Calculated properties

Zn4HfSn3O12 [P-1] / MACE-MPA-0 (machine-learned potential) (remark: doubtful: the cell and its end members may not have kept one structure) / energy of mixing from ZnHfO3 and ZnSnO3 in the Pnma structure 0.033 meV/atom